Computed values

Task: estimate the rev-vdW-DF2 result for SeOF<sub>2</sub> (seleninyl difluoride) (Pca2<sub>1</sub>).
Answer: formation energy -1.4 eV/atom

Task: estimate the vdW-DF2 result for CoFe<sub>6</sub> (R-3m).
Answer: density of states within about 0.2 eV of the Fermi level 1.681 states/eV per atom